DFT results

Q: What does PBEsol give for orthorhombic ordered Al1.5Ga0.5AsN (Fmm2, No. 42)?
A: The average nearest-neighbor distance around Al (CN = 2) is 1.968 angstrom.